Computed values

HSE06 run on Al6CuPt2 [Immm], neutral Al antisite on the Cu site, 36-atom cell, from the pure elements (remark: doubtful: it includes the strain energy of another functional's geometry) finished: E_f = 0.57 eV
PBEsol run on CoCr8 [I4/mmm], (110) slab, 11.9 Å film (remark: doubtful) finished: electron work function = 5.05 eV